substitutional Ti on the Co site at the coincidence-site-lattice interface between Si-terminated CoSi$_2$(111) and bilayer graphene, substituting for Co 1.7 Å from the interface plane, one solute atom per 1.10 nm², matched at 3:7 surface cells, rotated by 10.9°, graphene strained by 0.1% and 0.1% by r2SCAN+rVV10 (remark: not checked against measurements; an idealized interface, with no sites tried inside the graphene; a lower, rearranged form isn't counted) → segregation energy from its most stable form, off the lattice sites beside an empty Co site, in bulk CoSi2 (negative if bound) -0.25 eV
Mo on the Co site at the CSL interface between Si-terminated CoSi$_2$(111) and N-terminated TaN(0001) in the WC structure, solute coverage 1 atom per 0.86 nm², 7:12 coincidence cell, 10.9° rotation, TaN strained -2.2% and -2.2% by RPBE (remark: not checked against measurements; an idealized interface, with no sites tried inside the TaN; a lower structure may exist; the clean interface may be only metastable) → segregation energy from its most stable form, off the lattice sites beside an empty Co site, in bulk CoSi2 (negative if bound) (most stable site) -2.11 eV